{"formula": "(010)-oriented wurtzite-stannite copper cadmium germanium selenide surface", "case": "thickness t = 13.7 Å", "xc": "PBEsol", "ionization potential [eV]": 5.01}
{"formula": "(110)-oriented ordered Rb0.8K0.2F surface", "sg": "I4/m", "case": "thickness t = 12.4 Å", "xc": "rev-vdW-DF2", "remark": "doubtful: it includes the strain energy of another functional's geometry", "surface energy [J/m²]": 0.37}
{"formula": "Sc6BSe5", "sg": "C2/m", "case": "neutral Se-site vacancy (V_Se) (site 1 of 3), supercell of 36 atoms", "xc": "LDA", "density of states within about 0.4 eV of the Fermi level [states/eV per atom]": 0.476}
{"formula": "Al7NAs6", "sg": "R3", "case": "neutral As interstitial, 42-atom cell", "xc": "HSE06", "calculated widest gap near the Fermi level [eV]": 0.654, "calculated gap between filled and empty levels [eV]": 0.654, "net spin moment of the cell [μB]": 1, "largest spin moment on one atom [μB]": 0.114}
{"formula": "(001)-oriented Ti4NiAl7 surface", "sg": "Immm", "case": "thickness t = 18.0 Å", "xc": "HSEsol", "remark": "doubtful: it includes the strain energy of another functional's geometry", "surface energy [J/m²]": 2.02}
{"formula": "rutile tin(IV) oxide", "sg": "P4_2/mnm", "lab value": "band gap 3.6 eV (tetragonal)", "xc": "GW (G0W0@PBEsol)", "calculated widest gap near the Fermi level [eV]": 2.652, "calculated gap between filled and empty levels [eV]": 2.652}
{"formula": "BaPtGa", "sg": "P4/nmm", "case": "(100) surface, 9.3 Å film", "xc": "HSE12s", "work function [eV]": 2.80}
{"formula": "(100)-oriented Sr2CaZn9 surface", "sg": "C2/m", "case": "thickness t = 9.0 Å", "xc": "HSE06", "calculated band gap [eV]": 0.00}